| formula | symmetry | case | method | minimum direct G0W0 band gap with spin-orbit coupling (HSE06 starting point) [eV] | G0W0+SOC offset of the lowest direct gap above the band gap (HSE06 starting point) [eV] |
|---|---|---|---|---|---|
| LiIn₃As₂S₂ | P-4m2, no. 115 | start: HSE06 | G0W0 from HSE06 (with r²SCAN's spin-orbit coupling added) | 1.43 | 0.00 |